formula, space group, system, theory, result
tetragonal CaTiO3, I4/mcm, -1% uniaxial strain along [110], PET-OMAD-S (machine-learned potential), energy difference ΔE with respect to the unstrained lattice 0.961 meV atom⁻¹; axial stress under uniaxial loading (tensile positive) -2.825 GPa
Ga7As6Sb, No. 119, (001)-plane biaxial strain: -1.6%, PET-OMat-S (machine-learned potential), energy difference ΔE with respect to the unstrained lattice 3.890 meV atom⁻¹; mean in-plane stress σ∥ (positive = tensile) -1.604 GPa